First-principles data

Task: estimate the TASK on r2SCAN+rVV10 geometries result for 2H-MoTe2 (P63/mmc) with Re on 3.12% of the Mo sites (4.1×10²⁰ cm⁻³) (bulk layered crystal, periodic array of neutral dopants, at the undoped r2SCAN+rVV10 lattice, site symmetry mm2, no spin-orbit coupling) (remark: not checked against measurements; another form is close in energy, and other methods may prefer it).
Answer: CBM weight on Re 4.9 % and minority-minus-majority spin splitting of the conduction band minimum (CBM) 0.015 eV